DFT results

formula, space group, system, theory, unit-cell parameter a [angstrom], b-axis lattice constant [angstrom], c [angstrom], volumetric mass density [g/cm³], avg. NN distance rNN [angstrom]
Ag6MnPt2, "Immm, No. 71", ferromagnetic order, GGA-PBEsol, 4.073, 8.294, 8.474, 12.67, 2.737